Formula & Symmetry & Method & Remark & Result \\
\hline
Sc2BiS & C2/m, No. 12 & r²SCAN & - & density of states within about 0.4 eV of the Fermi energy 0.489 states/eV per atom; shear modulus (VRH average) 48.33 GPa; E_Hill 120.7 GPa; Hill-averaged Poisson ratio 0.249; speed of sound (longitudinal, polycrystalline) 4.804 km s⁻¹; transverse elastic wave velocity in the polycrystal 2.779 km s⁻¹ \\
Ru3RhAl4 & P4/mmm & TM & doubtful & density of states within about 0.4 eV of the Fermi energy 0.575 states/eV per atom \\